Simulation summary

r2SCAN meta-GGA run on MgZn6Se5Te2 in R3m, +1.6% biaxial strain in the (0001) plane finished: cell length a = 4.187 Å, lattice parameter c = 70.39 Å, density = 4.973 g cm⁻³, nearest-neighbor distance averaged over all atoms = 2.505 Å, minimum distance from Te to its nearest neighbors = 2.600 Å, largest Te–ligand distance in the first coordination shell = 2.694 Å
r2SCAN meta-GGA run on Ga4NP2As in P3m1 finished: cell length a = 3.736 Å, lattice parameter c = 24.58 Å, density = 4.804 g cm⁻³, nearest-neighbor distance averaged over all atoms = 2.225 Å